First-principles data

[WC] ordered In1.5Ga1.5N2As (space group P3m1, trigonal): density of states N(E) averaged over approximately E_F ± 0.4 eV = 0.078 states/eV per atom
[r²SCAN] Hf5GaSn3 (space group P6_3/mcm, hexagonal), uniaxial [1-100] strain of -1.5%: density of states N(E) averaged over approximately E_F ± 0.4 eV = 0.508 states/eV per atom
[PBE] ZrMnSi (space group Pnma), spins alternating (010) planes: density of states N(E) averaged over approximately E_F ± 0.4 eV = 0.698 states/eV per atom, max. atomic spin moment m_s = 2.101 μ_B
[LDA] Ag2CuAl (space group Cm, monoclinic), Cm-type order, 50% pairs of dissimilar atoms: density of states N(E) averaged over approximately E_F ± 0.4 eV = 0.263 states/eV per atom
[GFN1-xTB (tight binding)] WMoS4 (space group Pm), -1.2% biaxial strain in the (001) plane: density of states N(E) averaged over approximately E_F ± 0.4 eV = 0.318 states/eV per atom
[revPBE] PbGe5C2 (space group P3m1, trigonal), pressure: 1 GPa: density of states N(E) averaged over approximately E_F ± 0.4 eV = 0.184 states/eV per atom
[PBEsol] ordered W0.5Mo0.5N (space group P3m1, trigonal), under +4.5% shear between [1-100] and [11-20]: density of states N(E) averaged over approximately E_F ± 0.4 eV = 0.382 states/eV per atom, strain energy E_s = 13.31 meV atom⁻¹, shearing stress (τ) = 9.506 GPa
[LDA (VWN)] ZrNbN2 (space group P-3m1, trigonal): density of states N(E) averaged over approximately E_F ± 0.4 eV = 0.403 states/eV per atom
[PBE] Ba5Si3 (space group I4/mcm): density of states N(E) averaged over approximately E_F ± 0.4 eV = 0.635 states/eV per atom
[revPBE] VSi3C4 (space group P3m1): density of states N(E) averaged over approximately E_F ± 0.4 eV = 0.191 states/eV per atom
[PBE] TaMoN2 (space group C2/m, monoclinic), uniaxial [010] strain of -0.8%: density of states N(E) averaged over approximately E_F ± 0.4 eV = 0.382 states/eV per atom, strain energy E_s = 0.904 meV atom⁻¹, axial stress under uniaxial loading (tensile positive) = -3.419 GPa
[PBE] TaHf2WO8 (space group Cmm2): density of states N(E) averaged over approximately E_F ± 0.4 eV = 0.529 states/eV per atom
[PBE+D3(BJ)] ordered SnS1.25Se0.75 (space group P3m1, trigonal), lattice fixed to that of Mo4S5Se3: density of states N(E) averaged over approximately E_F ± 0.4 eV = 0.509 states/eV per atom
[MS2] HFeSe2 (space group P-1), at 6 GPa: density of states N(E) averaged over approximately E_F ± 0.4 eV = 0.312 states/eV per atom
[PW91] Co3NiSi8 (space group Cmmm, orthorhombic), pressure: 4 GPa: density of states N(E) averaged over approximately E_F ± 0.4 eV = 0.272 states/eV per atom
[rev-vdW-DF2] TaTi2ReS8 (space group P2/m, monoclinic): density of states N(E) averaged over approximately E_F ± 0.4 eV = 0.490 states/eV per atom
[PBE+D3(BJ)] Sn4ZrSe9Te (space group P3m1, trigonal): density of states N(E) averaged over approximately E_F ± 0.4 eV = 0.166 states/eV per atom
[r²SCAN] LuScNi4O8 (space group C2/m, monoclinic): density of states N(E) averaged over approximately E_F ± 0.4 eV = 0.324 states/eV per atom
[LDA] Ti6AlSiC4 (space group P-6m2, hexagonal), uniaxial [1-100] strain of +2%: density of states N(E) averaged over approximately E_F ± 0.4 eV = 0.325 states/eV per atom
[rev-vdW-DF2] ScB5N6 (space group P3m1, trigonal), lattice fixed to that of AlB5N6 (remark: doubtful: the average over energy may be far from the value at the Fermi level itself, and can even change the other way): density of states N(E) averaged over approximately E_F ± 0.4 eV = 0.103 states/eV per atom
[PBE] TaNbSe5 (space group Cmcm, orthorhombic), pressure: 1 GPa: density of states N(E) averaged over approximately E_F ± 0.4 eV = 0.513 states/eV per atom
[PBEsol] WVO4 (space group Immm, orthorhombic): density of states N(E) averaged over approximately E_F ± 0.4 eV = 0.515 states/eV per atom, max. atomic spin moment m_s = 1.008 μ_B
[optB88-vdW] W3NbS5Se3 (space group P3m1, trigonal): density of states N(E) averaged over approximately E_F ± 0.4 eV = 0.244 states/eV per atom
[PBE] YLuRu6C4 (space group P6/mmm), +2.25% biaxial strain in the (0001) plane: density of states N(E) averaged over approximately E_F ± 0.4 eV = 0.491 states/eV per atom, strain energy E_s = 17.44 meV atom⁻¹, avg. in-plane stress (+ = tension) = 9.769 GPa